Task: estimate the HSE06-D3(BJ)//r2SCAN+rVV10 result for MoCl5 adsorbed on a full inhibitor layer of trimethoxy(propyl)silane (bound by Si(nPr)(OMe)3 + H* → SiC5H13O2* + CH4O; 2.5 per nm²) on a-HfO2 with a surface OH coverage of 6.7 per nm² (1.19 nm² supercell) (remark: not checked against measurements; its electronic state is in doubt; one patch of a glass that a learned potential made).
Answer: energy of molecular adsorption, with negative values meaning bound -0.58 eV